First-principles data

DFT-PBEsol gives Fe6Al2C (iron aluminum carbide) in Fm-3m, no. 225 a formation energy of -0.19 eV/atom.
DFT-r2SCAN predicts that Mo5N4 (molybdenum nitride) in Cmmm, no. 65 has a net magnetic moment of 0.00 μB/atom.
DFT-r2SCAN gives FeNi3Ge3As in Pm, no. 6 a net magnetic moment of 0.00 μB/atom.
DFT-r2SCAN predicts that LiMnC (lithium manganese carbide) in P4/nmm, no. 129 has a bulk modulus of 92 GPa.
r2SCAN+U gives V4WO9 (vanadium tungsten oxide) in P-1, no. 2 a formation energy of -2.36 eV/atom.
DFT-r2SCAN predicts that Cu2ZrRuO6 (copper zirconium ruthenium oxide) in P2_1, no. 4 has a volume of 11.1 Å³/atom.
r2SCAN+U gives SrAcFeReO6 in P4/mmm, no. 123 a density of 8.52 g/cm³ and an energy above competing phases of 50 meV/atom.
DFT-r2SCAN predicts that a (301)-oriented surface of W2MnB2 (tungsten manganese boride) in P4/mbm, no. 127 has a surface energy of 3.35 J/m2.